Calculated properties

When RbCaClBr2 (Cmcm) is calculated with PBEsol, the ΔH_f is -2.18 eV per atom.